Q: What does r²SCAN give for 9R-elemental silicon?
A: The bulk modulus B_0 is 97 GPa.
Experiment gives Si (Fd-3m) a bulk modulus of 100 GPa (single crystal, 298 K, from single-crystal elastic constants).

Task: estimate the r²SCAN+U result for tetragonal O₆RhSbTi (space group P4₂nm).
Answer: bulk modulus B_0 231 GPa

Q: What does r²SCAN+rVV10 give for cubic CsCuS₃Te (space group P2₁3)?
A: The bulk modulus B_0 is 16 GPa.

Task: estimate the r²SCAN result for monoclinic AcBe₂LaO₅ (space group Cc).
Answer: bulk modulus B_0 145 GPa

Task: estimate the r²SCAN result for triclinic GeK₃ (space group P1).
Answer: bulk modulus B_0 4 GPa

Task: estimate the r²SCAN+D4 result for rhombohedral IrTe (space group R3̄m).
Answer: bulk modulus B_0 68 GPa

Task: estimate the r²SCAN result for monoclinic Ag₂Al₄Ga₃S₁₂Tl (space group P2₁).
Answer: bulk modulus B_0 36 GPa

Task: estimate the GGA-PBEsol result for orthorhombic C₂OsSr₂ (space group Pnma).
Answer: bulk modulus B_0 54 GPa

Task: estimate the r²SCAN result for monoclinic S₆Se₂V₅ (space group C2/m).
Answer: bulk modulus B_0 71 GPa

Q: What does r²SCAN give for rhombohedral C₃SiTi₄ (space group R3̄m)?
A: The bulk modulus B_0 is 199 GPa.

Task: estimate the r²SCAN+rVV10 result for MgBr2 (space group P-3m1).
Answer: bulk modulus B_0 21 GPa

Q: What does r²SCAN give for tetragonal N₁₀Sc₉Zn (space group P4/m)?
A: The bulk modulus B_0 is 207 GPa.